DFT results

Formula, Space group, Functional, Result, experiment
ThCr2Si2-type BaCo2As2, I4/mmm, GGA-PBE, mass per unit volume 6.78 g/cm^3; energy above the convex hull of competing phases -74 meV per atom; cohesive energy of the solid 4.19 eV/atom; N(EF) 0.71 per eV per atom, -
Sr4HgO5, C2, r²SCAN, mass per unit volume 6.05 g/cm^3; energy above the convex hull of competing phases 42 meV per atom; cohesive energy of the solid 4.67 eV/atom, -
CuMgMn3Ti3O12, P1, r²SCAN, mass per unit volume 4.73 g/cm^3; energy above the convex hull of competing phases 57 meV per atom, -
intermetallic Li3RuZn2, P4/mmm, r²SCAN, mass per unit volume 4.36 g/cm^3; energy above the convex hull of competing phases 87 meV per atom; cohesive energy of the solid 2.38 eV/atom; N(EF) 0.46 per eV per atom, -
lithium iridium phosphide (LiIrP2), P6_3/mmc, r²SCAN, mass per unit volume 7.86 g/cm^3; energy above the convex hull of competing phases 210 meV per atom; cohesive energy of the solid 4.51 eV/atom, -
yttrium aluminum fluoride (YAlF6), Fm-3m, r²SCAN, mass per unit volume 3.04 g/cm^3; cohesive energy of the solid 5.76 eV/atom, -
intermetallic LuAu2, I4/mmm, r²SCAN, mass per unit volume 15.91 g/cm^3; energy above the convex hull of competing phases -104 meV per atom; cohesive energy of the solid 4.64 eV/atom; N(EF) 0.31 per eV per atom, -
LiNiO2, I41/amd, r²SCAN, mass per unit volume 4.91 g/cm^3; energy above the convex hull of competing phases 19 meV per atom; cohesive energy of the solid 4.51 eV/atom; N(EF) 0.16 per eV per atom, "LiNiO2 (layered, R-3m): density = 4.7 g/cm³"